DFT results

Within r2SCAN with spin–orbit coupling, holes in the valence band of Na2W4O13 (sodium tetratungstate) (#12) is found to have a Seebeck coefficient at 600 K (doping 1e+18 per cm³) of 757 μV/K, a Seebeck coefficient at 600 K (doping 1e+19 per cm³) of 559 μV/K, a Seebeck coefficient at 600 K (doping 1e+20 per cm³) of 360 μV/K and a Seebeck coefficient at 600 K (doping 1e+21 per cm³) of 163 μV/K.